With binary-encounter-Bethe (BEB) theory on Hartree-Fock orbitals with an ωB97M-V threshold, we obtain for gaseous SnCl(NH2)2 (name: diamidochlorotin) (remark: not checked against measurements) a Maxwellian electron-impact ionization rate coefficient at T$_{e}$ = 2 eV of 4e-16 m³/s, a Maxwellian electron-impact ionization rate coefficient at T$_{e}$ = 3 eV of 2.9e-15 m³/s, a Maxwellian electron-impact ionization rate coefficient at T$_{e}$ = 5 eV of 1.8e-14 m³/s and a Maxwellian electron-impact ionization rate coefficient at T$_{e}$ = 10 eV of 8.7e-14 m³/s.

Calculations on gaseous InMe2(OPh) (name: dimethyl(phenoxo)indium) with binary-encounter-Bethe (BEB) theory on Hartree-Fock orbitals with an ωB97M-V threshold (remark: not checked against measurements) yield a Maxwellian electron-impact ionization rate coefficient at T$_{e}$ = 2 eV of 1e-15 m³/s, a Maxwellian electron-impact ionization rate coefficient at T$_{e}$ = 3 eV of 6.3e-15 m³/s, a Maxwellian electron-impact ionization rate coefficient at T$_{e}$ = 5 eV of 3.5e-14 m³/s and a Maxwellian electron-impact ionization rate coefficient at T$_{e}$ = 10 eV of 1.7e-13 m³/s.

With binary-encounter-Bethe (BEB) theory on Hartree-Fock orbitals with an ωB97M-V threshold, we obtain for gaseous PEt3 (name: triethylphosphine) (remark: not checked against measurements) a Maxwellian electron-impact ionization rate coefficient at T$_{e}$ = 2 eV of 6.6e-16 m³/s, a Maxwellian electron-impact ionization rate coefficient at T$_{e}$ = 3 eV of 4.5e-15 m³/s, a Maxwellian electron-impact ionization rate coefficient at T$_{e}$ = 5 eV of 2.7e-14 m³/s and a Maxwellian electron-impact ionization rate coefficient at T$_{e}$ = 10 eV of 1.4e-13 m³/s.

With binary-encounter-Bethe (BEB) theory on Hartree-Fock orbitals with an ωB97M-V threshold, we obtain for gaseous FeBr2(CO)4 (name: dibromotetracarbonyliron) (remark: not checked against measurements; Hartree-Fock's electronic state may differ from DFT's) a Maxwellian electron-impact ionization rate coefficient at T$_{e}$ = 2 eV of 1.1e-15 m³/s, a Maxwellian electron-impact ionization rate coefficient at T$_{e}$ = 3 eV of 6.9e-15 m³/s, a Maxwellian electron-impact ionization rate coefficient at T$_{e}$ = 5 eV of 3.6e-14 m³/s and a Maxwellian electron-impact ionization rate coefficient at T$_{e}$ = 10 eV of 1.6e-13 m³/s.